Computed values

At the PBE+D3 level, Al1 As3 Ga2(11-20) in P3m1 (4.0 Å slab) (remark: doubtful: it includes the strain energy of another functional's geometry) shows a surface energy γ of 0.66 J/m^2.